amorphous InGaZnO4 of low density (4.75 g/cm³), Zn atom (neighbours O at 1.89, 1.95, 2.00 and 2.01 Å; nearest metal Zn at 2.97 Å; 3.65 Å from the defect) at an O vacancy (charge +2; the missing O was bonded to 1 In, 1 Ga and 1 Zn; nearest metals Zn at 1.7 Å, In at 2.3 Å, Ga at 2.3 Å, Ga at 3.3 Å and Zn at 3.5 Å) | HSE06 ΔSCF on r²SCAN geometries (remark: not checked against measurements; a learned potential made the glass; without the cell's charged background, about 0.2 eV higher per unit of positive charge) | core-level Zn 2p binding-energy shift (relative to its element's mean in the defect-free film): -0.08 eV